{"formula": "AgAu3Ba2Mg2Zn2", "sg": "No. 5", "xc": "v2-sregTM", "N(E) within ~0.2 eV of E_F [states/eV per atom]": 0.455}
{"formula": "GaNi7", "sg": "No. 139", "case": "constrained to the Fe7Ga lattice", "xc": "PBEsol", "N(E) within ~0.2 eV of E_F [states/eV per atom]": 1.436, "degree of spin polarisation around E_F [%]": -51.23, "elastic stiffness c11 [GPa]": 301.4, "elastic stiffness c12 [GPa]": 25.07, "elastic stiffness c13 [GPa]": 181.8, "elastic stiffness c33 [GPa]": 147.9}
{"formula": "BaSrRhSn", "sg": "R3m", "xc": "LDA", "N(E) within ~0.2 eV of E_F [states/eV per atom]": 0.940, "Fermi velocity averaged over the Fermi surface [10⁵ m/s]": 3.311}
{"formula": "1T-NbS2", "sg": "No. 164", "case": "uniaxially strained by +1% along [11-20]", "xc": "MVS", "N(E) within ~0.2 eV of E_F [states/eV per atom]": 0.612, "Fermi velocity averaged over the Fermi surface [10⁵ m/s]": 4.461}
{"formula": "Ir3CuAl6", "sg": "P3m1", "xc": "LDA", "N(E) within ~0.2 eV of E_F [states/eV per atom]": 0.400}
{"formula": "Al3Hf3Pd2", "sg": "No. 189", "case": "uniaxially strained by -3% along [1-100]", "xc": "HSE12s", "N(E) within ~0.2 eV of E_F [states/eV per atom]": 0.445, "E_strained − E_unstrained [meV/atom]": 5.911, "stress along the uniaxial loading direction (positive for tension) [GPa]": -3.469}
{"formula": "Al2Li3PdZr2", "sg": "No. 156", "xc": "r2SCAN", "N(E) within ~0.2 eV of E_F [states/eV per atom]": 0.573}
{"formula": "HfTe", "sg": "P-6m2", "xc": "LDA", "N(E) within ~0.2 eV of E_F [states/eV per atom]": 0.114}
{"formula": "Co3Pd", "sg": "No. 187", "xc": "MS2", "N(E) within ~0.2 eV of E_F [states/eV per atom]": 0.603, "Fermi velocity averaged over the Fermi surface [10⁵ m/s]": 4.423, "degree of spin polarisation around E_F [%]": -45.71, "maximum spin magnetic moment on a single atom [μB]": 1.889}
{"formula": "Ba2Cu3Se2Te2", "sg": "No. 139", "case": "constrained to the Ba2Ag3Se2Te2 lattice", "xc": "r2SCAN", "N(E) within ~0.2 eV of E_F [states/eV per atom]": 0.363}
{"formula": "AuBi4CuIn2", "sg": "No. 156", "case": "(0001)-plane biaxial strain: +1%", "xc": "LDA", "N(E) within ~0.2 eV of E_F [states/eV per atom]": 0.509}
{"formula": "Ag3MnTi4", "sg": "No. 123", "xc": "PBEsol", "N(E) within ~0.2 eV of E_F [states/eV per atom]": 0.950, "degree of spin polarisation around E_F [%]": -1.86, "maximum spin magnetic moment on a single atom [μB]": 0.492}
{"formula": "Al2LaNiRu", "sg": "No. 129", "xc": "vdW-DF", "N(E) within ~0.2 eV of E_F [states/eV per atom]": 0.751}
{"formula": "HfNb2P", "sg": "No. 63", "xc": "LAK", "N(E) within ~0.2 eV of E_F [states/eV per atom]": 0.380}
{"formula": "BaSi4Sr", "sg": "No. 10", "xc": "WC", "N(E) within ~0.2 eV of E_F [states/eV per atom]": 0.241}
{"formula": "Au3PdSb6", "sg": "No. 156", "xc": "rVV10", "N(E) within ~0.2 eV of E_F [states/eV per atom]": 0.552}